NaZrBr4 (P2/m) by r2SCAN+rVV10 shifted to the HSE06 gap → calculated onset above band gap 0.30 eV, onset of direct absorption at 10 per μm 2.37 eV, direct absorption at 589 nm 1.5 per μm, efficiency of an ideal solar cell 0.5 μm thick by direct absorption 18.4 %